{"formula": "Ca₂Sc₂O₅", "sg": "No. 12", "xc": "rigid-ion Morse (force field)", "lowest optical phonon at the zone centre (negative if imaginary) [cm⁻¹]": 154.9}